Simulation summary

Compound, System, Functional, Remark, tr(ε∞)/3
"tetragonal (P42/nmc) Hf0.5Zr0.5O2 with La on 3.12% of the cation sites, Al on 3.12% of the cation sites and compensating vacancies on 1.56% of the O sites", "stress-free, one quasi-random Hf15Zr15LaAlO63 cell", LDA, "not checked against measurements; the tetragonal cell is distorted, and is tetragonal only on average; the cell is held, and may deform if free", 5.33
tetragonal P42/nmc ZrO2 with Cd substituting 6.25% of the cation sites and charge-compensating vacancies on 3.12% of the O sites, "stress-free, one quasi-random Zr30Cd2O62 cell", r²SCAN, not checked against measurements, 5.01
tetragonal P42/nmc ZrO2 co-doped with Nb on 3.12% of cation sites and N on 1.56% of anion sites, "stress-free, one quasi-random Zr31NbO63N cell", PBEsol, not checked against measurements, 5.68
polar orthorhombic (Pca21) HfO2 with N on 3.12% of the anion sites and compensating vacancies on 1.56% of the O sites, "stress-free, Hf32O61N2 cell", HSE06, not checked against measurements, 4.48
polar orthorhombic (Pca21) Hf0.5Zr0.5O2 with Dy on 18.8% of the cation sites and compensating vacancies on 4.69% of the O sites, "stress-free, one quasi-random Hf13Zr13Dy6O61 cell", PBEsol, not checked against measurements; the polar phase is strongly distorted; a more distorted form of the stress-free polar phase is lower, 5.09
tetragonal (P42/nmc) HfO2 with Sn on 6.25% of the cation sites, "clamped to the polar phase's (001) plane at -2% biaxial strain, in its own lowest orientation, one quasi-random Hf30Sn2O64 cell", LDA, "not checked against measurements; the tetragonal cell is distorted, and is tetragonal only on average", 5.11
ZrO2 in the tetragonal P42/nmc phase with 12.5% titanium substitution on the cation sublattice, "clamped to the polar phase's (111) plane at -2% biaxial strain, in its own lowest orientation, one quasi-random Zr28Ti4O64 cell", r²SCAN+rVV10, "not checked against measurements; the tetragonal cell is distorted, and is tetragonal only on average", 5.22
tetragonal (P42/nmc) ZrO2 with Gd on 6.25% of the cation sites and Nb on 6.25% of the cation sites, "stress-free, one quasi-random Zr28Gd2Nb2O64 cell", r²SCAN+rVV10, not checked against measurements, 5.12